Computed values

[r²SCAN+rVV10] polar orthorhombic (Pca21) HfO2 with Zr on 25% of the cation sites, with the dopants filling adjacent cation planes in turn, normal to the polar phase's c axis, stress-free, Hf24Zr8O64 cell, uniform polarization reversal with the polar and spacer layers swapping roles (remark: not checked against measurements): energy offset of the reversed-polarization state from the starting state, without dopant migration = 0.0 meV per formula unit, ½ΔP on switching, c-axis component = 53.8 μC cm⁻²
[r²SCAN+rVV10] unsupported 8-cation-layer (101) slab cleaved from ferroelectric o-Hf₀.₅Zr₀.₅O₂ (Pca21), [001] polar axis, Hf and Zr on alternating atomic planes, H₂O adsorbed on both surfaces at 5 per 37 Å² each (remark: not checked against measurements): mean cation–O bond length for 3-coordinate O on the positively polarized surface = 2.09 angstrom, average Bader charge on O atoms bonded to 3 cations at the positively polarized surface = -1.32 e, mean bond distance to the cation for 1-coordinate OH on the positively polarised face = 2.11 angstrom, mean Bader charge of OH ligands bound to 1 cation on the face at the positive end of the polarization = -0.69 e, average cation–OH bond length for 2-fold coordinated OH on the positive polar surface = 2.16 angstrom, average Bader charge of OH coordinated to 2 cations on the positively polarized surface = -0.69 e
[r²SCAN with HSE06 band edges] tetragonal GeSi₃ [#115], Ni at the Ge position, ordered alloy (remark: a further charge may be stable; this method missed its lab check): maximum stable charge state, q_max = 0.00 e, lower limit of the stable charge states = -1 e
[r²SCAN+rVV10] AlN(0001) with 0.75 ML OH and 0.25 ML H₂O on the top-layer Al atoms, band of the wag of OH2 bonded to Al (the higher in wavenumber of 2 such; 2 modes per cell), in-plane cell area of 1.0 nm² (remark: not checked against measurements; the slab has an unscreened polarization field; noisy force constants): absolute IR intensity A per cell (E-field perpendicular to the surface) = 280 km/mol
[r2SCAN meta-GGA] amorphous ternary oxide containing gallium and zinc in a mole ratio of 5 to 1, O vacancy holding one H (charge 0; as H on metal; the missing O was bonded to 3 Ga; nearest metals Ga at 1.7 Å, Ga at 1.9 Å, Ga at 2.1 Å, Ga at 3.4 Å and Ga at 3.5 Å) (remark: not checked against measurements; a learned potential made the glass; it may ionize in a larger cell; this form is never the stable one in HSE06): standard deviation of the full EPR spectrum due to In, Ga and H hyperfine splittings = 80.8 mT, overall ESR hyperfine broadening from In, Ga and H nuclei (standard deviation σ, single dominant nucleus excluded) = 46.0 mT, participation ratio (PR) of the spin density as a fraction of a roughly 170-atom cell = 0.051
[ωB97M-V/SMD//B3LYP-D4] the aqueous cleavage of the Zr-O bond of Zr(OH)3-OSi(OH)3 (a cluster model of a silicate of Zr) by HF, 3 further explicit waters, etchant at 1 mol/L, a path on which the metal first binds the new group (remark: this method missed its lab check; includes the metal's uptake of water; the metal may hold too few waters; forms with a further bridge, which can be much lower, were left out): electronic energy of the exit-channel complex relative to the separated-reactant asymptote = -134.4 kJ/mol
[r2SCAN meta-GGA] amorphous InGaZnO4, Ga atom (bonded to 4 O at 1.78 to 1.90 Å), defect-free, quenched sample 8 (remark: such values missed their lab check; a learned potential made the glass): ⁷¹Ga C_Q = 23.0 MHz, ηQ = 0.24
[r2SCAN meta-GGA] Zn/Mo co-substituted wurtzite AlN with cation-site fractions of 12.5% Zn and 4.17% Mo, cell and ions relaxed to zero stress, one Al₄₀Zn₆Mo₂N₄₈ SQS cell, single ferroelectric domain (remark: not checked against measurements): C11 = 361 GPa, C12 = 134 GPa, C13 = 106 GPa, C33 = 324 GPa, C44 = 104 GPa
[transition-state theory on RPBE//r²SCAN+rVV10] pristine GaN(10-10) surface with +3.0% strain applied in the surface plane, reaction NH3(g) → NH2* + H* (dissociative adsorption; NH2 goes to the Ga atom and H to the N atom) at two bonded surface atoms (bare Ga and bare N), A = 1.40 nm² per surface cell (remark: r2SCAN+rVV10 missed its lab check on barriers): log10 of the rate coefficient in s⁻¹ for crossing the barrier out of the adsorbed state at 700 °C = 10.0, log10 of the rate coefficient in s⁻¹ for crossing the barrier out of the adsorbed state at 900 °C = 10.5, log10 of the rate coefficient in s⁻¹ for crossing the barrier out of the adsorbed state at 1100 °C = 10.9
[ωB97X-D3(BJ)] gaseous WF5⁺, singlet, cation of: tungsten pentafluoride: zero-point energy correction = 0.349 eV, minimum harmonic frequency ω_min = 111 1/cm, highest harmonic frequency = 842 1/cm
[CCSD(T)//ωB97X-D3(BJ)] gas-phase reaction WF6 + Si(NH2)3 → WF5 + SiF(NH2)3, second reactant: a molecular model of a K centre, which is a threefold Si with an unpaired electron; surface modeled: silicon nitride (remark: not checked against measurements; the pair has a much lower bound form, so the molecule may stay on the site instead; strong spin-orbit coupling is left out): ΔrH(298 K) = -194.9 kJ/mol
[PBEsol on r²SCAN geometries] cubic Al₃Sc [#221], Ag at the Al position (remark: not checked against measurements): E_sol(Ag), μ_Ag = E_bulk(Ag), μ_Al = E_bulk(Al) = 0.02 eV